DFT results

Task: estimate the one-shot HSE06 on r2SCAN+rVV10 orbitals and geometries result for an M-phase (P21/c) HfO2 (-111) film with 6 layers of metal ions and vacuum on both sides (no surface passivation, Sc incorporated on Hf sites of the second cation layer from the top, 2 per 44 Å² cell along with 1 oxygen vacancy) (remark: the same calculation in r2SCAN+rVV10 missed its lab check; includes a move of the O vacancy to the surface).
Answer: Sc dopant segregation energy from the center of the film (negative favors segregation) -0.295 eV per Sc